Simulation summary

HSE06 gives an Au<sub>Hg</sub> center in mercury chromium selenide (HgCr<sub>2</sub>Se<sub>4</sub>) [#141] (1 out of 4) a N(E) within ~0.4 eV of E<sub>F</sub> of 0.167 states/eV per atom, a spin polarisation in the vicinity of the Fermi level of 41.22 %, a total magnetization of the cell of 23.14 μB and a largest on-site spin moment of 3.165 μB. PBEsol gives Sn<sub>6</sub>GeSi<sub>5</sub> [#6] a N(E) within ~0.4 eV of E<sub>F</sub> of 0.096 states/eV per atom. BEEF-vdW gives Zn substituting for Ni in Ti3Ni [Pm-3n] (1 in 8) a N(E) within ~0.4 eV of E<sub>F</sub> of 1.376 states/eV per atom. r²SCAN predicts that a S<sub>P</sub> center (next to 6 Ru and 3 Ti) in RuTiP [#157] (1 out of 9) has a N(E) within ~0.4 eV of E<sub>F</sub> of 0.589 states/eV per atom. r²SCAN gives a Ru<sub>Fe</sub> center in ordered Hf<sub>0.5</sub>Zr<sub>0.5</sub>Fe<sub>2</sub> [#216] (1 out of 16) a N(E) within ~0.4 eV of E<sub>F</sub> of 0.556 states/eV per atom, a spin polarisation in the vicinity of the Fermi level of -2.04 %, a total magnetization of the cell of 27.92 μB and a largest on-site spin moment of 2.465 μB. SCAN+rVV10 predicts that Al<sub>8</sub>Mg<sub>3</sub>Ca [#156] has a N(E) within ~0.4 eV of E<sub>F</sub> of 0.422 states/eV per atom. r²SCAN gives PtPd<sub>3</sub>Co<sub>8</sub>Ni<sub>4</sub> [#156] a N(E) within ~0.4 eV of E<sub>F</sub> of 0.841 states/eV per atom, a spin polarisation in the vicinity of the Fermi level of -67.49 % and a largest on-site spin moment of 1.950 μB. r²SCAN predicts that a neutral V<sub>Mg</sub> center (8-fold site) in ordered Mg<sub>0.8</sub>Zn<sub>0.2</sub>Cu [#123] (cell size N<sub>atoms</sub> = 40) has a N(E) within ~0.4 eV of E<sub>F</sub> of 0.291 states/eV per atom.